Calculated properties

We ran DFT-r2SCAN on Mo5Cr in Cmmm and found that its elastic modulus c44 is 101 GPa, its elastic modulus c55 is 102 GPa and its elastic modulus c66 is 161 GPa.

We ran DFT-r2SCAN on PdTeSe in Pmn2_1 and found that its elastic modulus c44 is 22.5 GPa, its elastic modulus c55 is 21.1 GPa and its elastic modulus c66 is 11.4 GPa.

When YCd2 in P6/mmm is calculated with DFT-r2SCAN, the elastic modulus c11 is 135 GPa, the elastic modulus c12 is 39.9 GPa, the elastic modulus c13 is 37.2 GPa, the elastic modulus c33 is 79.6 GPa and the elastic modulus c44 is 32.2 GPa.

We ran DFT-r2SCAN on Sr4PdGa3 in Pmm2 and found that its elastic modulus c44 is 21.5 GPa, its elastic modulus c55 is 15.3 GPa and its elastic modulus c66 is 21.6 GPa.

We ran DFT-r2SCAN on CsYbP2O7 in P2_1/c and found that its elastic modulus c11 is 63.5 GPa, its elastic modulus c12 is 27.5 GPa, its elastic modulus c13 is 25.6 GPa, its elastic modulus c22 is 80.7 GPa, its elastic modulus c23 is 22.8 GPa and its elastic modulus c33 is 110 GPa.

We ran DFT-r2SCAN on YScAu in P-62m and found that its elastic modulus c11 is 107 GPa, its elastic modulus c12 is 90.6 GPa, its elastic modulus c13 is 54.3 GPa, its elastic modulus c33 is 124 GPa and its elastic modulus c44 is 49.9 GPa.

When Ti6MnSe2 in P-62m is calculated with DFT-r2SCAN, the elastic modulus c11 is 228 GPa, the elastic modulus c12 is 105 GPa, the elastic modulus c13 is 83.6 GPa, the elastic modulus c33 is 173 GPa and the elastic modulus c44 is 85.4 GPa.

We ran DFT-r2SCAN on Zr3SiC2 in P6_3/mmc and found that its elastic modulus c11 is 331 GPa, its elastic modulus c12 is 92.5 GPa, its elastic modulus c13 is 105 GPa, its elastic modulus c33 is 313 GPa and its elastic modulus c44 is 133 GPa.